First-principles data

AsClF2 [Ama2] was studied in HSE, where its computed band gap equals 5.6 eV.
AuAsTeO6 [P-31c] was studied in HSE, where its computed band gap equals 0.7 eV.
RbCuPS4 [I4/mcm] was studied in r2SCAN+rVV10, where its computed band gap equals 0.8 eV.
VFeIr6 [P4/mmm] was studied in r²SCAN, where its computed band gap equals 0.0 eV.
Ca6MoO8 [I4/mmm] was studied in HSE, where its computed band gap equals 1.8 eV.
Within HSE, KBaScF6 [P-31c] is found to have a computed band gap of 8.8 eV.
KPu2Cl7 [Cmmm] was studied in r2SCAN+U, where its computed band gap equals 1.9 eV.
CuFeAsO6 [C2/c] was studied in r2SCAN+U, where its computed band gap equals 1.3 eV.
TlLaSiSe4 [P21] was studied in HSE, where its computed band gap equals 2.8 eV.
Within r²SCAN, Ti5Ni6Zn [Immm] is found to have a computed band gap of 0.0 eV.
NaAgAl2Te4 [I-4] was studied in r2SCAN+rVV10, where its computed band gap equals 2.0 eV.
TlCuCoCl5 [P1] was studied in HSE, where its computed band gap equals 1.9 eV.
K4InO3 [P-1] was studied in r²SCAN, where its computed band gap equals 2.0 eV.
Within r2SCAN+U, Li2NiSnO4 [I-4m2] is found to have a computed band gap of 2.7 eV.
Within HSE, NiSb3(PO4)6 [R3] is found to have a computed band gap of 2.5 eV.
Ra3HgNb2O9 [P-3m1] was studied in HSE, where its computed band gap equals 4.3 eV.